First-principles data

At the OFR2 level, a (100) film of Pt5Ag6 (about 9 Å thick ({211} on the underlying cubic axes), with Pd for the outermost Pt) shows an electron work function of 4.68 eV. At the vdW-DF2 level, a film, in (110) orientation, of VNi₅ (film thickness ~9 Å, {311}-oriented with respect to the parent cubic axes) shows an electron work function of 4.84 eV. At the DFT-PBEsol level, a (110)-oriented surface of SrSn₄ [Cmcm] (4.6 Å thick film) shows an electron work function of 3.28 eV. At the r2SCAN+D4+SOC level, a (001)-oriented surface of Bi₅Se₈ [F-43m] (17.9 Å thick film) shows an electron work function of 5.36 eV. At the r2SCAN+D3(BJ) level, a (11-20)-oriented surface of La₃ZnN [R-3c] (3.5 Å thick film) shows an electron work function of 2.60 eV. At the r2SCAN+rVV10 level, a (100)-oriented surface of Sc₂Mn₂Ga₂C [C2/m] (4.3 Å thick film) shows an electron work function of 3.89 eV. According to DFT (LDA), a (100)-oriented surface of Ti₃GaN [P4/mbm] (5.7 Å thick film) has an electron work function of 2.79 eV. At the DFT-PBEsol level, a (101)-oriented surface of Ti₃ZnAl₂ [P4/mmm] (10.8 Å thick film) shows an electron work function of 3.95 eV. At the DFT-r2SCAN level, a (110)-oriented surface of RuNiCuAl₂ [I4mm] (4.2 Å thick film) shows an electron work function of 4.84 eV. At the DFT-r2SCAN level, a (001)-oriented surface of MnNiGe [Pnma] (14.0 Å thick film) shows an electron work function of 4.45 eV. According to DFT-PBEsol, a (111)-oriented surface of Ca₂Rh [Fm-3m] (15.7 Å thick film) has an electron work function of 2.65 eV. According to DFT-r2SCAN, a (100)-oriented surface of Ir₄Pt₅ [I4/mmm] (8.2 Å thick film) has an electron work function of 5.20 eV.